Computed values

Within RPBE, a B4 Co3 Ru2 Y2(010) slab [Fmmm] is found to have a barrier to splitting adsorbed N2 in RPBE of 1.62 eV, an adsorption energy of whole N2 in RPBE of -1.64 eV and an energy of N2's fragments side by side in RPBE of -1.05 eV.

Within RPBE, the (010) surface of Gd2Ru2Al [Cmce] is found to have a barrier to splitting adsorbed N2 in RPBE of 1.16 eV, a barrier to splitting gaseous N2 in RPBE of 0.75 eV, an energy of N2's fragments side by side in RPBE of -0.88 eV, a transition-state energy for splitting N2 in RPBE of 0.75 eV and an adsorption energy of whole N2 in RPBE of -0.41 eV.

The (111) surface of DyNiC2 [Amm2] was studied in RPBE, where its barrier to splitting adsorbed N2 in RPBE equals 2.47 eV, its barrier to splitting gaseous N2 in RPBE equals 2.03 eV, its energy of N2's fragments side by side in RPBE equals 0.31 eV, its transition-state energy for splitting N2 in RPBE equals 2.03 eV and its adsorption energy of whole N2 in RPBE equals -0.45 eV.

a B2 Os2 Pr1(111) slab [Fddd] was studied in RPBE, where its barrier to splitting adsorbed N2 in RPBE equals 1.43 eV, its barrier to splitting gaseous N2 in RPBE equals 0.38 eV, its energy of N2's fragments side by side in RPBE equals -0.89 eV, its transition-state energy for splitting N2 in RPBE equals 0.38 eV and its adsorption energy of whole N2 in RPBE equals -1.05 eV.